First-principles data

Q: What does r²SCAN give for BaSrMn2As4 (Pmn21)?
A: The net spin moment is 0.0 μ_B/atom.

Q: What does PBE give for pyrite IrO2?
A: The net spin moment is 0.0 μ_B/atom.

Q: What does r²SCAN give for CoIr2Pd2 (P-3m1)?
A: The net spin moment is 0.6 μ_B/atom.

Q: What does r²SCAN+U give for MnV6O7 (R-3)?
A: The net spin moment is 0.0 μ_B/atom.